Simulation summary

Within r2SCAN+U, Ba$_3$LaTi$_4$O$_{12}$ (P4/mmm, No. 123) is found to have a formation enthalpy of -3.46 eV atom⁻¹.

Ni2ErP2 (I4/mmm, #139) was studied in r²SCAN, where its spectral reflectance R(λ) at 450 nm equals 44 %, its spectral reflectance R(λ) at 550 nm equals 43 %, its spectral reflectance R(λ) at 633 nm equals 48 % and its spectral reflectance R(λ) at 650 nm equals 49 %.